Within r²SCAN, NbVAs<sub>2</sub> [Pnma] is found to have a field gradient Vzz (Nb) of -2.48 ×10²¹ V/m², a field gradient's asymmetry (Nb) of 0.39, a quadrupole coupling size (Nb) of 19.2 MHz, a highest NQR line (Nb) of 3.16 MHz, a field gradient Vzz (V) of -2.33 ×10²¹ V/m² and a field gradient's asymmetry (V) of 0.14. CaAgGa<sub>4</sub> [Cmcm] was studied in r²SCAN, where its field gradient Vzz (Ca) equals 1.15 ×10²¹ V/m², its field gradient's asymmetry (Ca) equals 0.04, its quadrupole coupling size (Ca) equals 1.14 MHz, its highest NQR line (Ca) equals 0.243 MHz, its field gradient Vzz (Ag) equals -1.57 ×10²¹ V/m² and its field gradient's asymmetry (Ag) equals 0.05. C<sub>6</sub>H<sub>8</sub>CdClO<sub>3</sub>P [C2/c] was studied in r2SCAN+rVV10, where its field gradient Vzz (P) equals -2.44 ×10²¹ V/m², its field gradient's asymmetry (P) equals 0.51, its field gradient Vzz (Cl) equals -5.45 ×10²¹ V/m², its field gradient's asymmetry (Cl) equals 0.41, its quadrupole coupling size (Cl) equals 10.8 MHz and its highest NQR line (Cl) equals 5.53 MHz. orthoferrite TmFeO<sub>3</sub> was studied in r2SCAN+U, where its field gradient Vzz (Fe) equals -1.55 ×10²¹ V/m² and its field gradient's asymmetry (Fe) equals 0.80. Within r²SCAN, VCoP2 [Pmc21] is found to have a field gradient Vzz (V) of -4.43 ×10²¹ V/m², a field gradient's asymmetry (V) of 0.78, a quadrupole coupling size (V) of 5.57 MHz, a highest NQR line (V) of 1.12 MHz, a field gradient Vzz (Co) of 3.05 ×10²¹ V/m² and a field gradient's asymmetry (Co) of 0.08. Y<sub>2</sub>Pt<sub>3</sub>InSi<sub>4</sub> [P-4m2] was studied in r²SCAN, where its field gradient Vzz (Y) equals 4.33 ×10²¹ V/m², its field gradient's asymmetry (Y) equals 0.14, its field gradient Vzz (In) equals -8.44 ×10²¹ V/m², its field gradient's asymmetry (In) equals 0.00, its quadrupole coupling size (In) equals 158 MHz and its highest NQR line (In) equals 26.3 MHz. Within r²SCAN, CrFe<sub>2</sub>Co [P4/mmm] is found to have a field gradient Vzz (Co) of 1.31 ×10²¹ V/m², a field gradient's asymmetry (Co) of 0.00, a quadrupole coupling size (Co) of 13.3 MHz and a highest NQR line (Co) of 2.85 MHz. La<sub>5</sub>CuIn<sub>4</sub> [P4/mmm] was studied in r²SCAN, where its field gradient Vzz (Cu) equals 0.88 ×10²¹ V/m², its field gradient's asymmetry (Cu) equals 0.00, its quadrupole coupling size (Cu) equals 4.70 MHz and its highest NQR line (Cu) equals 2.35 MHz.